DFT results

Within HSE12s, the Ba5GaZn4 (110) surface (P4/mmm, No. 123) (11.3 Å film) is found to have a theoretical VBM–CBM gap of 0.0 eV.
Within HSE06, Ag2Li2P2Sr (R-3m, No. 166) is found to have an electronic density of states near the Fermi level (within about 0.4 eV) of 0.041 states/eV per atom.